First-principles data

| formula | symmetry | method | formation energy from the elements [eV/atom] |
|---|---|---|---|
| BeCdHgS₃ | P3m1 | r2SCAN meta-GGA | -0.60 |
| Ti₂TaIr | P4/mmm | GGA-PBEsol | -0.50 |
| Cr₃Au | Pm-3n | BEEF-vdW | 0.40 |
| CeTi₂B₂ | I4/mmm | RPA@r²SCAN | -0.31 |
| AgAlS₂ | R3m | DFT-LDA | -0.79 |
| Ga₆P₃AsSb₂ | P3m1 | PET-MAD-S 1.6 (machine-learned potential) | -0.35 |
| MgCu₂HfTe₄ | I-42m | HSE06 hybrid DFT | -0.59 |
| SnGe3Se2Te2 | Pm | rev-vdW-DF2 | -0.20 |